Calculated properties

Formula & Symmetry & System & Functional & Remark & Axial ⁶¹Ni hyperfine coupling b (A∥ = a + 2b) [MHz] \\
\hline
monoclinic zirconia & P2$_{1}$/c & nickel at the zirconium position (Ni$_{\mathrm{Zr}}$), charge 0, spin 1, about C1 symmetry, nucleus: Ni with 6 O at 1.86 to 2.18 Å, part of the defect and with the most spin & HSE06 hybrid DFT & transition-metal guests' couplings missed their lab check; a lower, rearranged state exists; the orbital term is left out, and may be large & -33.8 \\
bixbyite yttrium oxide & - & nickel at the yttrium position (Ni$_{\mathrm{Y}}$), charge -1, spin 1, on the Y site with 6 O at a mean 2.28 Å, about S6 symmetry, nucleus: Ni with 6 O at 2.24 Å, part of the defect and with the most spin & r²SCAN on HSE06 geometries & transition-metal guests' couplings missed their lab check; the orbital term is left out, and may be large & 6.56 \\